Computed values

HF adsorbed on bare TaC(100), coverage 0.78 per nm², intact
functional: rev-vdW-DF2
remark: the same calculation in r2SCAN+rVV10 missed its lab check; at best metastable, as a reacted form is lower in r2SCAN+rVV10
energy of adsorption, negative when adsorption is favorable: -0.43 eV

bare RuAl(110) surface, C atom (bonded to H and 2 C, and to Ru of the surface; one of 3 alike) of intact adsorbed pyridine, coverage 1.00 per nm²
functional: PBEsol ΔSCF on r2SCAN+rVV10 geometries
remark: not checked against measurements
core-level C 1s binding-energy shift (relative to C bonded to H and 2 C in gaseous pyridine, 1.39 and 1.39 Å from its heavy neighbours, after adding the adsorbate-free surface's work function): -2.00 eV

reaction Al(CH3CH(CH3)O)(CH3)2* → Al(CH3CH(CH3)O)(CH3)* + CH3* on Al-terminated γ-TiAl(110)
functional: rev-vdW-DF2
Al-C bond length in the transition state (breaking bond): 2.52 Å
rigid-slab imaginary frequency at the first-order saddle point, given as a positive number: 31 cm⁻¹
net adsorbate charge at the transition state from Bader analysis: -1.13 e
ZPE correction to E_a,fwd: -0.01 eV

amorphous InGaZnO4, Zn atom (bonded to 4 O; to 5 O without the defect; 2.27 Å from the defect) at an O vacancy (charge 0; the missing O was bonded to 1 In and 2 Zn; nearest metals Zn at 1.9 Å, In at 1.9 Å, Zn at 2.3 Å, Ga at 2.8 Å and Ga at 3.0 Å)
functional: HSE06 on r2SCAN geometries
remark: such values missed their lab check; a learned potential made the glass
C_Q (e²qQ/h) of ⁶⁷Zn: -15.5 MHz